Formula  Symmetry  Functional  Remark  Mixing energy relative to AuSb2F12 and AuBi2F12 in the P-1 structure [meV per atom]
AuBiSbF12  P1, No. 1  LDA  doubtful: it includes the strain energy of another functional's geometry  50.40